Calculated properties

The (10-12) facet of Zr2PbC MAX phase was studied in DFT (PBEsol), where its workfunction equals 3.36 eV.
Within r2SCAN meta-GGA, the (11-20) facet of Sm3Mg2Al (space group P-3m1) is found to have a workfunction of 3.57 eV.
Within r2SCAN meta-GGA, the (111) surface of Ti3Pt (space group Pm-3n) is found to have a workfunction of 3.59 eV.
Within DFT (PBEsol), the (105) facet of BaCr2As2 (space group I4/mmm) is found to have a workfunction of 2.91 eV.
Within DFT (PBEsol), the (210) facet of Co2MnSn (space group Fm-3m) is found to have a workfunction of 4.46 eV.
Within r2SCAN meta-GGA, the (001) surface of Nd2PdAu2 (space group C2/m) is found to have a workfunction of 3.12 eV.
The (021) facet of Y2FeCo2 (space group Cmce) was studied in r2SCAN meta-GGA, where its workfunction equals 2.75 eV.
Within r2SCAN meta-GGA, the (100) facet of Ir3Zn2Si (space group Cmmm) is found to have a workfunction of 5.08 eV.